Calculated properties

* diamond cubic Si (space group Fd-3m), Au on Si's site next to Sn on Si's site, net spin 1 μB at charge 0 and 0 μB at charge -1: DFT-HSE06 (remark: such barriers missed their lab check, and real ones can be far lower) classical e⁻ capture barrier (CCD curve crossing, q_initial = 0) 0.15 eV, Marcus electron-capture barrier, q = 0 0.11 eV, Marcus barrier for hole capture in charge state -1 0.70 eV